Relaxed structures from a DFT study of the ligand transfer F* + BI3 → I* + BFI2, which hands I to a top Zn atom (originally bonded to 4 F and 1 O) on fluorinated wurtzite ZnO(10-10), with 11.9 F per nm²

They can include metastable forms and reference structures, such as a clean host or a free molecule. Learned potentials proposed many of the starting structures, and made any amorphous part.

A slab (F31IO48Zn64), relaxed in r2SCAN+rVV10 with the first 72 atoms held:
144
Lattice="12.232 0 0 -5.4269 10.9622 0 0 0 30" pbc="T T F"
F 7.604 2.604 6
F 3.189 5.344 6
F -1.225 8.085 6
F 6.592 10.825 6
F 5.708 0.108 6.566
F 1.293 2.848 6.566
F 9.11 5.589 6.566
F 4.696 8.329 6.566
Zn 0.763 1.065 7.164
Zn 8.58 3.806 7.164
Zn 4.166 6.546 7.164
Zn -0.249 9.287 7.164
Zn 6.806 1.475 7.353
Zn 2.391 4.216 7.353
Zn -2.023 6.957 7.353
Zn 5.794 9.697 7.353
O 2.419 0.333 7.753
O 10.237 3.073 7.753
O 5.822 5.814 7.753
O 1.407 8.554 7.753
F 8.484 0.379 7.923
F 4.069 3.119 7.923
F -0.345 5.86 7.923
F 7.472 8.6 7.923
O 11.643 0.29 8.563
Zn 10.093 1.431 8.645
O 7.228 3.031 8.563
Zn 5.678 4.171 8.645
O 2.813 5.771 8.563
Zn 1.264 6.912 8.645
O -1.601 8.512 8.563
Zn -3.151 9.652 8.645
Zn 3.641 1.34 8.679
Zn -0.774 4.081 8.679
Zn 7.043 6.822 8.679
Zn 2.629 9.562 8.679
F 5.519 0.695 8.988
F 1.105 3.436 8.988
F 8.922 6.176 8.988
F 4.507 8.917 8.988
Zn 12.2 0.006 10.413
Zn 7.785 2.747 10.413
Zn 3.371 5.487 10.413
Zn -1.044 8.228 10.413
O 9.46 1.704 10.505
O 5.045 4.444 10.505
O 0.63 7.185 10.505
O -3.784 9.925 10.505
O 3.331 1.725 10.573
O -1.083 4.466 10.573
O 6.734 7.206 10.573
O 2.319 9.947 10.573
Zn 6.114 0.017 10.766
Zn 1.699 2.757 10.766
Zn -2.716 5.498 10.766
Zn 5.102 8.238 10.766
Zn 9.171 0.023 11.44
Zn 10.832 2.724 11.447
Zn 4.756 2.763 11.44
Zn 0.342 5.504 11.44
Zn 6.417 5.465 11.447
Zn -4.073 8.244 11.44
Zn 2.002 8.205 11.447
Zn -2.412 10.946 11.447
O 0.27 1.677 11.48
O 6.446 1.766 11.519
O 8.087 4.417 11.48
O 2.031 4.507 11.519
O -2.384 7.247 11.519
O 3.673 7.158 11.48
O -0.742 9.898 11.48
O 5.433 9.988 11.519
O 2.469 0.277 13.345
O 8.623 0.409 13.314
Zn 0.8 1.325 13.346
O 10.288 3.018 13.327
O 4.251 3.147 13.304
Zn 8.612 4.069 13.348
O -0.151 5.85 13.347
Zn 4.242 6.803 13.335
O 1.449 8.504 13.313
O 7.682 8.593 13.331
Zn -0.222 9.549 13.342
Zn 6.94 1.426 13.38
Zn 2.57 4.175 13.376
O 5.936 5.8 13.35
Zn -1.837 6.895 13.385
Zn 6.014 9.606 13.364
Zn 3.868 1.402 14.033
Zn 2.872 9.596 13.962
Zn -0.514 4.103 14.061
Zn 7.416 6.835 14.131
O 5.51 0.357 14.202
O 1.148 3.084 14.2
O 9.029 5.751 14.226
O 4.509 8.597 14.154
O 11.614 0.354 14.282
O 7.245 3.079 14.334
O 2.885 5.83 14.343
Zn 9.962 1.389 14.38
Zn 5.57 4.148 14.415
Zn 1.191 6.861 14.442
O -1.509 8.548 14.351
Zn -3.208 9.55 14.481
F 3.331 2.092 15.835
F 6.556 7.518 15.788
F 2.203 10.164 15.788
F -1.244 4.263 15.919
Zn 4.755 8.211 16.031
Zn 0.029 0.149 16.115
Zn 1.468 2.778 16.11
F -3.178 7.572 16.123
Zn 0.268 10.893 16.073
Zn 7.814 2.898 16.19
Zn 3.469 5.584 16.219
Zn 9.345 5.584 16.225
O 9.38 1.677 16.342
O 5.018 4.418 16.271
O 0.758 7.208 16.288
Zn -0.989 8.137 16.266
O -3.848 10.052 16.26
F 5.205 10.019 16.83
F 6.294 1.683 16.852
F 1.846 4.546 16.927
O 0.168 1.794 16.972
O 8.038 4.532 17.039
O 3.686 7.219 17.127
O -0.839 9.848 17.08
Zn 8.893 0.046 17.151
Zn 10.789 2.713 17.316
F -1.516 6.482 17.406
Zn 7.856 8.444 17.415
Zn 4.641 2.849 17.463
Zn 6.371 5.254 17.631
Zn 2.04 8.047 17.608
Zn -2.472 10.656 17.646
Zn 0.306 5.772 17.751
F 3.572 1.459 18.249
F 6.854 7.033 18.252
F 2.587 9.84 18.291
F 5.5 3.949 18.8
F -3.488 9.46 18.798
F 1.2 6.971 18.966
I -0.899 4.03 19.407

A slab (BF32I3O48Zn64), relaxed in r2SCAN+rVV10 with the first 72 atoms held:
148
Lattice="12.232 0 0 -5.4269 10.9622 0 0 0 30" pbc="T T F"
F 7.604 2.604 6
F 3.189 5.344 6
F -1.225 8.085 6
F 6.592 10.825 6
F 5.708 0.108 6.566
F 1.293 2.848 6.566
F 9.11 5.589 6.566
F 4.696 8.329 6.566
Zn 0.763 1.065 7.164
Zn 8.58 3.806 7.164
Zn 4.166 6.546 7.164
Zn -0.249 9.287 7.164
Zn 6.806 1.475 7.353
Zn 2.391 4.216 7.353
Zn -2.023 6.957 7.353
Zn 5.794 9.697 7.353
O 2.419 0.333 7.753
O 10.237 3.073 7.753
O 5.822 5.814 7.753
O 1.407 8.554 7.753
F 8.484 0.379 7.923
F 4.069 3.119 7.923
F -0.345 5.86 7.923
F 7.472 8.6 7.923
O 11.643 0.29 8.563
Zn 10.093 1.431 8.645
O 7.228 3.031 8.563
Zn 5.678 4.171 8.645
O 2.813 5.771 8.563
Zn 1.264 6.912 8.645
O -1.601 8.512 8.563
Zn -3.151 9.652 8.645
Zn 3.641 1.34 8.679
Zn -0.774 4.081 8.679
Zn 7.043 6.822 8.679
Zn 2.629 9.562 8.679
F 5.519 0.695 8.988
F 1.105 3.436 8.988
F 8.922 6.176 8.988
F 4.507 8.917 8.988
Zn 12.2 0.006 10.413
Zn 7.785 2.747 10.413
Zn 3.371 5.487 10.413
Zn -1.044 8.228 10.413
O 9.46 1.704 10.505
O 5.045 4.444 10.505
O 0.63 7.185 10.505
O -3.784 9.925 10.505
O 3.331 1.725 10.573
O -1.083 4.466 10.573
O 6.734 7.206 10.573
O 2.319 9.947 10.573
Zn 6.114 0.017 10.766
Zn 1.699 2.757 10.766
Zn -2.716 5.498 10.766
Zn 5.102 8.238 10.766
Zn 9.171 0.023 11.44
Zn 10.832 2.724 11.447
Zn 4.756 2.763 11.44
Zn 0.342 5.504 11.44
Zn 6.417 5.465 11.447
Zn -4.073 8.244 11.44
Zn 2.002 8.205 11.447
Zn -2.412 10.946 11.447
O 0.27 1.677 11.48
O 6.446 1.766 11.519
O 8.087 4.417 11.48
O 2.031 4.507 11.519
O -2.384 7.247 11.519
O 3.673 7.158 11.48
O -0.742 9.898 11.48
O 5.433 9.988 11.519
O 8.661 0.391 13.308
Zn 0.795 1.31 13.342
O 10.304 3.025 13.345
O 4.241 3.133 13.312
Zn 8.616 4.043 13.336
O 5.875 5.786 13.333
O -0.147 5.869 13.312
O 1.468 8.513 13.346
O 7.671 8.625 13.308
O 2.481 0.28 13.356
Zn 6.983 1.407 13.376
Zn 2.565 4.166 13.381
Zn 4.184 6.821 13.36
Zn -1.821 6.892 13.371
Zn -0.213 9.553 13.352
Zn 5.984 9.629 13.368
Zn 3.9 1.383 14.05
Zn -0.478 4.107 14.033
Zn 7.344 6.85 13.984
Zn 2.897 9.6 14.064
O 5.54 0.353 14.213
O 1.148 3.057 14.193
O 8.964 5.804 14.171
O 4.544 8.578 14.194
O 11.687 0.32 14.349
O 7.229 3.091 14.326
O -1.568 8.558 14.336
Zn 10.01 1.353 14.42
Zn 5.556 4.135 14.404
O 2.86 5.81 14.359
Zn 1.182 6.85 14.452
Zn -3.241 9.586 14.459
F -1.088 4.79 15.802
F 6.735 7.523 15.752
F 2.265 10.3 15.819
F 3.338 2.058 15.86
Zn 5.826 0.009 16.117
Zn 1.424 2.695 16.1
Zn 9.274 5.406 16.056
Zn 4.874 8.223 16.097
Zn 0.092 0.056 16.213
O 9.397 1.662 16.249
Zn 7.867 2.806 16.167
Zn -0.937 8.273 16.193
O 5.004 4.477 16.28
Zn 3.382 5.601 16.291
O 0.595 7.136 16.293
O -3.814 9.84 16.338
F 1.691 4.539 16.728
F -2.603 7.205 16.784
F 6.2 1.825 16.884
O 3.504 7.352 16.932
F 5.263 9.99 16.892
O 0.149 1.741 17.008
O 8.02 4.471 17.029
O -0.826 9.951 17.026
Zn 4.558 2.969 17.41
Zn 7.953 8.254 17.44
Zn 9.015 0.125 17.465
Zn 6.396 5.31 17.464
Zn 0.093 5.592 17.487
Zn 10.739 2.444 17.636
Zn 1.932 8.018 17.719
Zn -2.462 10.474 17.803
F 6.586 7.069 18.124
F -1.089 4.225 18.224
F 2.418 9.843 18.275
F 3.401 5.005 18.64
F 9.805 1.246 18.829
F 5.548 4.336 19.042
I 3.126 1.759 19.08
I 0.581 6.973 19.642
B 4.347 5.078 19.698
I -3.407 8.977 19.755
F 4.737 6.338 19.941
F 3.979 4.341 20.762

A slab (BF32I3O48Zn64), relaxed in r2SCAN+rVV10 with the first 72 atoms held:
148
Lattice="12.232 0 0 -5.4269 10.9622 0 0 0 30" pbc="T T F"
F 7.604 2.604 6
F 3.189 5.344 6
F -1.225 8.085 6
F 6.592 10.825 6
F 5.708 0.108 6.566
F 1.293 2.848 6.566
F 9.11 5.589 6.566
F 4.696 8.329 6.566
Zn 0.763 1.065 7.164
Zn 8.58 3.806 7.164
Zn 4.166 6.546 7.164
Zn -0.249 9.287 7.164
Zn 6.806 1.475 7.353
Zn 2.391 4.216 7.353
Zn -2.023 6.957 7.353
Zn 5.794 9.697 7.353
O 2.419 0.333 7.753
O 10.237 3.073 7.753
O 5.822 5.814 7.753
O 1.407 8.554 7.753
F 8.484 0.379 7.923
F 4.069 3.119 7.923
F -0.345 5.86 7.923
F 7.472 8.6 7.923
O 11.643 0.29 8.563
Zn 10.093 1.431 8.645
O 7.228 3.031 8.563
Zn 5.678 4.171 8.645
O 2.813 5.771 8.563
Zn 1.264 6.912 8.645
O -1.601 8.512 8.563
Zn -3.151 9.652 8.645
Zn 3.641 1.34 8.679
Zn -0.774 4.081 8.679
Zn 7.043 6.822 8.679
Zn 2.629 9.562 8.679
F 5.519 0.695 8.988
F 1.105 3.436 8.988
F 8.922 6.176 8.988
F 4.507 8.917 8.988
Zn 12.2 0.006 10.413
Zn 7.785 2.747 10.413
Zn 3.371 5.487 10.413
Zn -1.044 8.228 10.413
O 9.46 1.704 10.505
O 5.045 4.444 10.505
O 0.63 7.185 10.505
O -3.784 9.925 10.505
O 3.331 1.725 10.573
O -1.083 4.466 10.573
O 6.734 7.206 10.573
O 2.319 9.947 10.573
Zn 6.114 0.017 10.766
Zn 1.699 2.757 10.766
Zn -2.716 5.498 10.766
Zn 5.102 8.238 10.766
Zn 9.171 0.023 11.44
Zn 10.832 2.724 11.447
Zn 4.756 2.763 11.44
Zn 0.342 5.504 11.44
Zn 6.417 5.465 11.447
Zn -4.073 8.244 11.44
Zn 2.002 8.205 11.447
Zn -2.412 10.946 11.447
O 0.27 1.677 11.48
O 6.446 1.766 11.519
O 8.087 4.417 11.48
O 2.031 4.507 11.519
O -2.384 7.247 11.519
O 3.673 7.158 11.48
O -0.742 9.898 11.48
O 5.433 9.988 11.519
O 2.483 0.296 13.344
O 8.66 0.382 13.313
Zn 0.796 1.327 13.345
O 10.296 3.026 13.347
O 4.252 3.132 13.314
O -0.159 5.87 13.312
Zn 4.217 6.799 13.339
O 1.463 8.518 13.335
O 7.66 8.595 13.314
Zn -0.214 9.558 13.345
Zn 6.979 1.401 13.372
Zn 8.611 4.066 13.354
Zn 2.577 4.155 13.373
O 5.901 5.771 13.353
Zn -1.833 6.895 13.369
Zn 5.99 9.627 13.369
Zn 2.908 9.587 14.036
Zn 3.902 1.39 14.073
Zn -0.506 4.119 14.051
Zn 7.359 6.83 14.061
O 5.541 0.344 14.219
O 1.137 3.084 14.192
O 8.999 5.805 14.216
O 4.548 8.558 14.188
O 11.675 0.333 14.332
O 7.25 3.064 14.317
O 2.848 5.827 14.323
O -1.566 8.564 14.329
Zn 9.995 1.362 14.427
Zn 5.585 4.108 14.444
Zn 1.169 6.854 14.418
Zn -3.247 9.591 14.42
F 6.749 7.533 15.827
F 2.288 10.174 15.842
F 3.284 2.054 15.855
F -1.023 4.737 15.872
Zn 1.406 2.747 16.094
Zn 9.35 5.435 16.132
Zn 4.87 8.177 16.07
Zn 0.421 10.926 16.106
Zn 0.087 0.071 16.186
Zn 7.886 2.8 16.179
Zn 3.451 5.566 16.185
Zn -0.931 8.292 16.175
O 9.397 1.616 16.28
O 4.97 4.397 16.283
O 0.642 7.186 16.274
O -3.8 9.889 16.274
F 1.793 4.547 16.824
F -2.57 7.264 16.832
F 6.267 1.737 16.864
O 7.942 4.522 16.879
F 5.281 9.949 16.85
O 0.182 1.745 17.027
O 3.659 7.214 17.054
O -0.765 9.922 17.083
Zn 9.008 0.043 17.441
Zn 4.616 2.848 17.5
Zn 7.992 8.314 17.461
Zn 6.35 5.221 17.612
Zn 0.269 5.71 17.56
Zn 2.017 8.013 17.599
Zn 10.751 2.328 17.7
Zn -2.436 10.606 17.662
F 3.545 1.432 18.269
F 6.876 6.975 18.272
F 2.448 9.75 18.31
F 9.911 1.004 18.841
F 5.609 3.881 18.802
F -3.398 9.397 18.827
F 1.179 6.828 18.87
I -1.505 4.552 19.022
F 1.275 1.324 19.841
I 2.521 4.02 20.222
B 2.305 1.891 20.417
I 3.587 0.723 21.645

A slab (F31IO48Zn64), relaxed in r2SCAN+rVV10 with the first 72 atoms held:
144
Lattice="12.232 0 0 -5.4269 10.9622 0 0 0 30" pbc="T T F"
F 7.604 2.604 6
F 3.189 5.344 6
F -1.225 8.085 6
F 6.592 10.825 6
F 5.708 0.108 6.566
F 1.293 2.848 6.566
F 9.11 5.589 6.566
F 4.696 8.329 6.566
Zn 0.763 1.065 7.164
Zn 8.58 3.806 7.164
Zn 4.166 6.546 7.164
Zn -0.249 9.287 7.164
Zn 6.806 1.475 7.353
Zn 2.391 4.216 7.353
Zn -2.023 6.957 7.353
Zn 5.794 9.697 7.353
O 2.419 0.333 7.753
O 10.237 3.073 7.753
O 5.822 5.814 7.753
O 1.407 8.554 7.753
F 8.484 0.379 7.923
F 4.069 3.119 7.923
F -0.345 5.86 7.923
F 7.472 8.6 7.923
O 11.643 0.29 8.563
Zn 10.093 1.431 8.645
O 7.228 3.031 8.563
Zn 5.678 4.171 8.645
O 2.813 5.771 8.563
Zn 1.264 6.912 8.645
O -1.601 8.512 8.563
Zn -3.151 9.652 8.645
Zn 3.641 1.34 8.679
Zn -0.774 4.081 8.679
Zn 7.043 6.822 8.679
Zn 2.629 9.562 8.679
F 5.519 0.695 8.988
F 1.105 3.436 8.988
F 8.922 6.176 8.988
F 4.507 8.917 8.988
Zn 12.2 0.006 10.413
Zn 7.785 2.747 10.413
Zn 3.371 5.487 10.413
Zn -1.044 8.228 10.413
O 9.46 1.704 10.505
O 5.045 4.444 10.505
O 0.63 7.185 10.505
O -3.784 9.925 10.505
O 3.331 1.725 10.573
O -1.083 4.466 10.573
O 6.734 7.206 10.573
O 2.319 9.947 10.573
Zn 6.114 0.017 10.766
Zn 1.699 2.757 10.766
Zn -2.716 5.498 10.766
Zn 5.102 8.238 10.766
Zn 9.171 0.023 11.44
Zn 10.832 2.724 11.447
Zn 4.756 2.763 11.44
Zn 0.342 5.504 11.44
Zn 6.417 5.465 11.447
Zn -4.073 8.244 11.44
Zn 2.002 8.205 11.447
Zn -2.412 10.946 11.447
O 0.27 1.677 11.48
O 6.446 1.766 11.519
O 8.087 4.417 11.48
O 2.031 4.507 11.519
O -2.384 7.247 11.519
O 3.673 7.158 11.48
O -0.742 9.898 11.48
O 5.433 9.988 11.519
O 2.479 0.296 13.341
O 8.661 0.384 13.311
Zn 0.797 1.334 13.348
O 10.298 3.03 13.347
O 4.246 3.13 13.309
O 5.898 5.774 13.347
O -0.163 5.869 13.314
Zn 4.21 6.796 13.34
O 1.465 8.519 13.335
O 7.662 8.599 13.312
Zn -0.214 9.557 13.346
Zn 6.983 1.404 13.373
Zn 2.569 4.15 13.376
Zn 8.614 4.068 13.352
Zn -1.839 6.895 13.374
Zn 5.991 9.629 13.368
Zn 2.911 9.588 14.034
Zn 3.904 1.384 14.063
Zn -0.513 4.124 14.065
Zn 7.353 6.836 14.055
O 5.545 0.346 14.216
O 1.13 3.087 14.212
O 8.99 5.805 14.228
O 4.549 8.557 14.184
O 11.674 0.336 14.33
O 7.258 3.068 14.323
O 2.841 5.822 14.327
O -1.563 8.561 14.333
Zn 9.994 1.366 14.424
Zn 5.586 4.105 14.426
Zn 1.166 6.857 14.418
Zn -3.243 9.591 14.422
F 3.28 2.042 15.839
F 6.756 7.531 15.823
F 2.29 10.199 15.831
F -1.045 4.737 15.887
Zn 1.405 2.737 16.112
Zn 9.316 5.437 16.145
Zn 4.88 8.173 16.065
Zn 0.421 10.933 16.108
Zn 0.083 0.063 16.181
Zn 7.887 2.808 16.186
Zn 3.462 5.552 16.181
Zn -0.932 8.301 16.189
O 9.402 1.625 16.276
O 4.986 4.387 16.26
O 0.639 7.185 16.273
O -3.801 9.888 16.27
F 5.271 9.95 16.841
F 6.271 1.743 16.881
F 1.837 4.511 16.896
F -2.56 7.254 16.85
O 7.955 4.503 16.957
O 3.666 7.206 17.04
O 0.194 1.722 17.053
O -0.79 9.947 17.07
Zn 8.997 0.042 17.43
Zn 4.599 2.84 17.473
Zn 0.271 5.707 17.542
Zn 8.008 8.326 17.471
Zn 6.335 5.212 17.634
Zn 2.033 7.989 17.618
Zn 10.749 2.318 17.698
Zn -2.448 10.665 17.662
F 3.502 1.484 18.271
F 6.892 6.977 18.262
F 2.431 9.746 18.294
F 9.88 1.006 18.836
F 5.414 3.978 18.814
F -3.402 9.441 18.823
F 1.197 6.794 18.863
I -1.385 4.496 19.082
